Calculated properties

1. 4H-SiC, substitutional ruthenium impurity at the carbon site (Ru_C), 4H, C(k) site, neutral charge state: HSE (remark: from a small supercell, whose images affect the defect strongly; rough, as it relaxed to another structure than r2SCAN's; that move may be an artifact of one k-point) distance from Ru to Si (the 3 nearest Si) 2.19 Å, stretching force constant between Ru and Si (the 3 nearest Si) 15.6 eV/Å², distance from Ru to Si (the 4th nearest Si) 2.21 Å, stretching force constant between Ru and Si (the 4th nearest Si) 13.9 eV/Å²
2. zinc-blende Ge0.5Si0.5, substitutional ruthenium impurity at the germanium site (Ru_Ge), ordered cell, neutral defect: r²SCAN distance from Ru to Si (the 4 nearest Si) 2.32 Å, stretching force constant between Ru and Si (the 4 nearest Si) 10.1 eV/Å²